Simulation summary

aluminum nitride, pair made of a B atom occupying an Al lattice site and a H interstitial (B_Al–Hᵢ), charge 0, spin 1/2, about Cs symmetry, nucleus: Al with 4 N at 1.88 to 1.92 Å and 1 B at 2.46 Å, 2.46 Å from the atom with the most spin, mean of 2 alike by PBEsol on HSE06 geometries (remark: this charge is never the stable one) → e²qQ/h of ²⁷Al -2.14 MHz, net unpaired spin inside the atomic Voronoi polyhedron 0.059 electrons
α-Al2O3 (R-3c), Be on Al's site, charge +1, spin 1, about C1 symmetry, nucleus: Al with 6 O at 1.83 to 1.99 Å, 1.87 Å from the atom with the most spin by r2SCAN on HSE06 geometries → e²qQ/h of ²⁷Al -2.18 MHz, net unpaired spin inside the atomic Voronoi polyhedron -0.007 electrons